First-principles data

carbon impurity at the CSL Σ9 (114)[1-10] symmetric tilt boundary in fcc iridium, one impurity atom per 1.25 nm² by DFT-r2SCAN (remark: this method missed its lab check) -> segregation energy from an interstitial site in bulk Ir (negative if bound) (most stable site) -1.83 eV